{"compound": "ScHfTaO6", "space_group": "No. 102", "system": "Vac_Hf^{×} defect, 36-atom supercell", "method": "PBEsol", "net spin magnetisation per cell [μB]": 3.909, "highest spin magnetic moment among all atomic sites [μB]": 0.919}
{"compound": "TiMo3S5Se3", "space_group": "No. 8", "system": "S_Mo^{×} defect (site 2 of 3), 24-atom supercell", "method": "HSE06+D3(BJ)", "DOS near EF (about ±0.4 eV) [states/eV per atom]": 0.194}
{"compound": "(010) Y2RhSi2 surface", "space_group": "No. 12", "system": "8.3 Å slab", "method": "PBEsol", "workfunction [eV]": 3.81}
{"compound": "(110) BaHfWN4 surface", "space_group": "No. 11", "system": "7.9 Å slab", "method": "mTASK", "CBM depth below vacuum [eV]": 0.49}